First-principles data

formula	space group	system	method	result
Cs3KAu2AsP	Pm	-2% biaxial strain in the (001) plane	DD-r²SCANH	calculated minimum direct energy gap 1.818 eV
PbSn4SeTe4	I4mm, tetragonal	-	HSE06	calculated minimum direct energy gap 0.407 eV
KSrI3	Cmcm, orthorhombic	at p = 2 GPa	r²SCAN	calculated minimum direct energy gap 4.324 eV
MgCu2GeTe4	I-42m, tetragonal	at p = 2 GPa	r²SCAN	calculated minimum direct energy gap 0.490 eV
spinel ZnGa2O4	Fd-3m	at 6 GPa	HSE06	calculated minimum direct energy gap 4.784 eV
inverse spinel Cd2SnO4	Imma	-	r²SCAN+D3(BJ)-ATM	calculated minimum direct energy gap 0.883 eV
AgAl3As2Se2	P-4m2, tetragonal	-	N12-SX	calculated minimum direct energy gap 2.204 eV; reciprocal of the direction-averaged inverse hole effective mass 0.417 m₀
NaGaSiO4	I-4	-	HSE06	calculated minimum direct energy gap 6.229 eV
CsScO2	P63/mmc	-	r²SCAN+SOC	calculated minimum direct energy gap 3.466 eV
GaAl5N6	P3m1, trigonal	-3% axial strain in the [0001] direction	GGA-PBEsol	calculated minimum direct energy gap 3.428 eV
MgHgSe2	I-42d	+2% uniaxial strain along [001]	DD-r²SCANH	calculated minimum direct energy gap 1.991 eV
Mg4VSbAs6	Cm, monoclinic	-	HSE06	calculated minimum direct energy gap 0.785 eV